Q: What does r²SCAN+rVV10 give for a single tungsten adatom on Al(111) whose surface layer is a quarter Sn (remark: the added element's arrangement is assumed)?
A: The distance to the nearest Al atom (at the easiest hop's saddle) is 2.39 Å, the height above the clean surface's outermost atom (at the easiest hop's saddle) is 0.61 Å and the magnitude of its Hirshfeld spin moment (at the easiest hop's saddle) is 1.00 μB.